{"compound": "monoclinic Lu2TaNbO8", "space_group": "C2, No. 5", "method": "HSE06@PBE", "calculated E_g [eV]": 5.66}
{"compound": "monoclinic Si (elemental silicon)", "space_group": "C2/m, No. 12", "experiment": "Si (phase not stated): smallest direct gap = 3.4 eV (4.2 K, at Γ point)", "method": "DFT-r2SCAN", "calculated smallest direct gap [eV]": 0.671}
{"compound": "trigonal W2MoCrN4", "space_group": "P-3m1, No. 164", "method": "MACE-MPA-0 (machine-learned potential)", "minimum optical phonon frequency ω_min at the Γ point (imaginary modes negative) [cm-1]": 86.38}
{"compound": "hexagonal InAsS2", "space_group": "P-6m2, No. 187", "method": "DFT (LDA)", "calculated E_g [eV]": 0.00}
{"compound": "monoclinic TiTaNbC3", "space_group": "Pm, No. 6", "system": "strained +1.5% in shear between [001] and [100]", "method": "WC", "near-Fermi-level density of states (DOS, window half-width ≈ 0.4 eV) [states/eV per atom]": 0.327}
{"compound": "InGaN2", "space_group": "R-3m", "method": "PET-OMAD-S+D3(BJ) (machine-learned potential)", "volume per atom [Å³/atom]": 10.8}
{"compound": "Fe3Ni2", "space_group": "Fmmm", "method": "DFT-PBEsol", "maximum distance from Fe to its first-shell neighbors [Å]": 3.043}
{"compound": "C16 Zr2Ni", "space_group": "I4/mcm, No. 140", "system": "under biaxial strain of +2% in the (001) plane", "method": "DFT-PBE", "strain perpendicular to the (001) plane [%]": -2.137}